DFT results

Crystal; System; Functional; Remark; Result
Ni + Cs system (two neutral atoms in free space); lowest state found, referenced to the free atoms; scalar-relativistic MP2; not checked against measurements; "pair potential V(r) at r = 1.1 Å 94.84 eV; pair potential V(r) at r = 1.2 Å 58.59 eV; pair potential V(r) at r = 1.3 Å 36.06 eV; pair potential V(r) at r = 1.4 Å 21.68 eV"
Ca + Cs system (two neutral atoms in free space); lowest state found, referenced to the free atoms; scalar-relativistic CCSD(T); not checked against measurements; "pair potential V(r) at r = 2.8 Å 1.755 eV; pair potential V(r) at r = 3 Å 1.286 eV; pair potential V(r) at r = 3.25 Å 0.810 eV; pair potential V(r) at r = 3.5 Å 0.430 eV; pair potential V(r) at r = 3.75 Å 0.182 eV; pair potential V(r) at r = 4 Å 0.035 eV"